DFT results

According to r2SCAN+rVV10, an isolated slab with 5 metal-atom layers built from bulk ferroelectric Pca21 ZrO2 in the (100) orientation (c as the polar axis, unpassivated) (remark: the same calculation in HSE06 missed its lab check; it may have no barrier to the lower form; only metastable; the k-mesh can miss a band edge) has a bulk-referenced ionization potential (average of the two surfaces) of 7.76 eV.

At the r2SCAN on PBEsol geometries level, randomly placed Al atoms on Zr sites in ZrAl [Cmcm] (6.2 per 100 lattice sites, or 12% of the Zr sites) shows a density of states at the Fermi level of 0.57 states/(eV atom).

According to HSE06 on r2SCAN geometries, a Ga atom (bonded to 5 O; 3.77 Å from the defect) at an O vacancy holding one H (charge +1; as H on metal; the missing O was bonded to 3 In and 1 Zn; nearest metals In at 1.9 Å, In at 2.2 Å, In at 2.3 Å, Ga at 3.5 Å and Zn at 3.5 Å) in In-Ga-Zn oxide (amorphous, 2:1:1 metal atomic ratio) (remark: such values missed their lab check; a learned potential made the glass; includes a lasting rearrangement of the glass) has a NQCC C_Q for Ga-71 of 18.9 MHz.

According to r2SCAN+rVV10, SiI4 adsorbate on a clean NiAl(110) substrate (molecular adsorption, coverage 1.08 nm⁻²) (remark: at best metastable, as a reacted form is lower in r2SCAN+rVV10) has a Bader charge on the adsorbate (net, positive for electron loss) of -0.11 e and an adsorption-induced work function change of -0.49 eV.

According to r2SCAN+rVV10 + harmonic transition-state theory on rescaled r2SCAN geometries and vibrations, Cl migration by the interstitial mechanism in Pt [Fm-3m] (under 1 bar of Cl2, as if the solution stayed dilute and no compound formed) (remark: not checked against measurements; run without spin, though r2SCAN would give the crystal moments; the small cell strains the interstitial, raising its energy; the small cell strains the saddle, raising its energy) has a base-10 logarithm of the permeability in atoms per meter per second at 100 °C of -67.4, a base-10 logarithm of the permeability in atoms per meter per second at 400 °C of -29.5 and a base-10 logarithm of the permeability in atoms per meter per second at 800 °C of -11.8.

At the LAK on r2SCAN geometries level, an O atom (bonded to 1 Ga and 3 Zn; 3.80 Å from the defect) at an O vacancy (charge +2; the missing O was bonded to 1 Ga and 3 Zn; nearest metals Ga at 2.5 Å, Zn at 2.6 Å, Zn at 2.7 Å, Zn at 2.8 Å and Ga at 3.6 Å) in amorphous Ga-Zn oxide (Ga:Zn = 1:1) (remark: such values missed their lab check; a learned potential made the glass; includes a lasting rearrangement of the glass) shows an oxygen-17 quadrupolar coupling C_Q of 4.01 MHz.

At the detailed balance with unit sticking on r2SCAN+rVV10//rev-vdW-DF2 level, SiH3Cl adsorbed on Si-terminated ZrSi2(021) (axes c < a < b) (remark: the same calculation in rev-vdW-DF2 missed its lab check on binding energies) shows a log10(k_des/s⁻¹) at 200 °C of 11.0, a log10(k_des/s⁻¹) at 300 °C of 11.8 and a log10(k_des/s⁻¹) at 400 °C of 12.3.

According to r2SCAN meta-GGA, t-HfO2:Y (P42/nmc) with 6.25% Y on the cation sublattice and 1.56% charge-compensating V_O on the O sublattice (epitaxially strained to the (001) plane of the polar phase at +1% biaxial strain, in its own lowest-energy orientation, single Hf30Y2O63 SQS) (remark: not checked against measurements; the tetragonal cell is distorted, and is tetragonal only on average) has a theoretical energy band gap (counting any defect levels) of 4.9 eV.

According to DD-RSH-CAM, an interstitial tantalum atom (Ta_i) in wurtzite aluminium nitride has a nearest-neighbour Ta–N distance, charge state +5 of 1.95 Å, a nearest-neighbour Ta–N distance, charge state +3 of 2.07 Å, a nearest-neighbour Ta–N distance, charge state +2 of 2.19 Å, a nearest-neighbour Ta–N distance, charge state +1 of 2.20 Å, a nearest-neighbour Ta–N distance, charge state 0 of 2.27 Å and a nearest-neighbour Ta–N distance, charge state -1 of 2.00 Å.

According to harmonic transition-state theory on optB88-vdW//rev-vdW-DF2, the reaction Ru(cymene)(chd)* → Ru(cyclo[CH2CHCHCHCHCH])(cymene)* + H* on Ru(0001) precovered with 10.1 H per nm² (1.59 nm² cell, chd: 1,3-cyclohexadiene, cymene: p-cymene) (remark: the same calculation in rev-vdW-DF2 missed its lab check on clean surfaces' barriers; the search may have missed a lower arrangement of the layer; any barrier to entering the layer is left out; may be too fast, as any rise to the separated fragments isn't counted) has a base-10 logarithm of the reaction probability per incident gas molecule at 300 °C, if not blocked by the layer of 0.0.

At the LC-ωPBE-D3(BJ)/SMD//B3LYP-D4 level, Ga-P bond breaking by HF(aq) in GaP modeled as a Ga(OH)2(H2O)-PH2 cluster (explicit solvation by 4 extra H2O, etchant conc. 1 M, alternate mechanism to the lowest found, via initial addition of the new ligand to the metal) (remark: this method missed its lab check; the metal has fewer neighbors than in many solids, so may react far more easily than its film; the metal may hold too few waters; ωB97M-V's barriers on metals are below measured ones) shows an overall free-energy barrier ΔG‡ (25 °C, largest climb from the reactants or any earlier minimum) of 62.3 kJ mol⁻¹.

According to rev-vdW-DF2//r2SCAN+rVV10, the reaction BH3(g) → BH2* + H* (dissociative adsorption) at facing atoms of two dimer rows (bare Si and bare Si) on clean Si(001)-(2×1) surface (surface supercell of 2.36 nm²) (remark: not checked against measurements) has an E_ads before reaction (negative = bound) of -1.29 eV.